Q: What does r2SCAN+U give for rutile O<sub>2</sub>V?
A: The field gradient Vzz (V) is 4.35 ×10²¹ V/m², the field gradient's asymmetry (V) is 0.32, the quadrupole coupling size (V) is 5.47 MHz, the highest NQR line (V) is 1.16 MHz, the field gradient Vzz (O) is -2.62 ×10²¹ V/m² and the field gradient's asymmetry (O) is 0.22.

Task: estimate the r2SCAN+U result for MgNbMoO6 (space group P42nm).
Answer: field gradient Vzz (Mg) -1.32 ×10²¹ V/m², field gradient's asymmetry (Mg) 0.48, quadrupole coupling size (Mg) 6.37 MHz, highest NQR line (Mg) 1.84 MHz, field gradient Vzz (Nb) 9.37 ×10²¹ V/m² and field gradient's asymmetry (Nb) 0.95

Q: What does r2SCAN give for tetragonal LaORhSb (space group No. 129)?
A: The field gradient Vzz (Sb) is -6.56 ×10²¹ V/m², the field gradient's asymmetry (Sb) is 0.00, the quadrupole coupling size (Sb) is 86.2 MHz, the highest NQR line (Sb) is 25.9 MHz, the field gradient Vzz (O) is 0.60 ×10²¹ V/m² and the field gradient's asymmetry (O) is 0.00.

Task: estimate the r2SCAN+rVV10 result for CuAu-ordered InAlAs2 (space group P-4m2).
Answer: field gradient Vzz (In) -2.79 ×10²¹ V/m², field gradient's asymmetry (In) 0.00, quadrupole coupling size (In) 52.0 MHz, highest NQR line (In) 8.67 MHz, field gradient Vzz (Al) 0.66 ×10²¹ V/m² and field gradient's asymmetry (Al) 0.00

Q: What does r2SCAN give for tetragonal Au<sub>4</sub>MgSi<sub>3</sub>Sr<sub>2</sub> (space group No. 115)?
A: The field gradient Vzz (Sr) is 2.42 ×10²¹ V/m², the field gradient's asymmetry (Sr) is 0.19, the quadrupole coupling size (Sr) is 17.8 MHz, the highest NQR line (Sr) is 2.96 MHz, the field gradient Vzz (Mg) is 0.47 ×10²¹ V/m² and the field gradient's asymmetry (Mg) is 0.00.

Task: estimate the r2SCAN result for Hf4NbC5 (space group R-3m).
Answer: field gradient Vzz (Nb) -3.00 ×10²¹ V/m², field gradient's asymmetry (Nb) 0.00, quadrupole coupling size (Nb) 23.2 MHz and highest NQR line (Nb) 3.87 MHz

Q: What does r2SCAN+rVV10 give for orthorhombic TeY<sub>2</sub> (space group No. 62)?
A: The field gradient Vzz (Te) is -6.74 ×10²¹ V/m² and the field gradient's asymmetry (Te) is 0.21.

Q: What does r2SCAN+rVV10 give for C16H20FeLiN (space group P-1)?
A: The field gradient Vzz (N) is -10.4 ×10²¹ V/m², the field gradient's asymmetry (N) is 0.02, the quadrupole coupling size (N) is 5.13 MHz and the highest NQR line (N) is 3.88 MHz.